Calculated properties

LDA run on Al₂GaIn₃Se₆ (space group Cm, no. 8) (remark: doubtful: it includes the strain energy of another functional's geometry) finished: mixing energy relative to InGaSe₂ and InAlSe₂ in the Cm structure = -8.307 meV atom⁻¹